First-principles data

gas-phase ion-pair formation e⁻ + Hacnac → acnac⁺ (rearranged) + H⁻ + e⁻, parent molecule: 4-methylamino-3-penten-2-one, acnac: the neutral radical of the 4-methylamino-3-penten-2-onato ligand
functional: CCSD(T)//ωB97X-D3(BJ)
remark: not checked against measurements
0 K thermochemical limit for the reaction: 9.41 eV

elementary step *AlCl + *H → *Al + *HCl on the Al-terminated (110) surface of Al3Ta
functional: harmonic transition-state theory on r²SCAN+rVV10//rev-vdW-DF2
remark: the same calculation in rev-vdW-DF2 missed its lab check on barriers; probably too high; only an estimate, as no saddle converged
lg(k_f/s⁻¹) at 200 °C, site-normalised, unit coverages: 1.9
lg(k_f/s⁻¹) at 300 °C, site-normalised, unit coverages: 4.2
lg(k_f/s⁻¹) at 400 °C, site-normalised, unit coverages: 5.8
log10 k_b (s⁻¹ per site, unit coverages) at 300 °C: 12.6